Computed values

At the DD-PBE0 level, F occupying the oxygen site in underdense a-InGaZnO4 (ρ = 5.53 g cm⁻³) (at an O site originally bonded to Ga at 1.90 Å, Zn at 2.02 Å, In at 2.11 Å, Zn at 2.12 Å) (remark: a learned potential made the glass; not checked against measurements; one site in one model; it settled at another place or with other bonds) shows a Fermi level, counted upwards from the conduction band minimum, at which the ion takes two electrons and parts into a neutral O vacancy and a distant ion (charge +1) of -0.06 eV.